interstitial N in the stack Mo(110)/amorphous SiO₂/Mo(110), with 1.8 additional O/nm², 8.9×10¹³ defects/cm² in the electrode's outermost atomic layer at interface 1 / r2SCAN meta-GGA (remark: one site in one model) / d(N–Mo), shortest bond of the N atom 1.95 Å / atoms-in-molecules (AIM) net charge on the nitrogen atom -1.42 e